intermetallic WMo$_{2}$Co (R$\bar{3}$m) by AM05 (remark: doubtful: it includes the strain energy of another functional's geometry) → enthalpy of formation 0.4 eV atom⁻¹
HfSTe (R$\bar{3}$m), at 2 GPa by r2SCAN+rVV10 → cell length a 3.754 Å, c lattice constant 37.26 Å, density 7.410 g/cc, ⟨d$_{NN}$⟩ 2.639 Å, min. Hf–1NN distance 2.524 Å, longest Hf–neighbour distance in the first coordination sphere 2.524 Å
Rb$_{5}$AgO$_{2}$Te (P4/mmm) by HSE06 hybrid DFT → enthalpy of formation -1.0 eV atom⁻¹
HgGe$_{2}$O$_{5}$ (P$\bar{1}$) by DFT (PBEsol) → average electron effective mass 0.24 m_e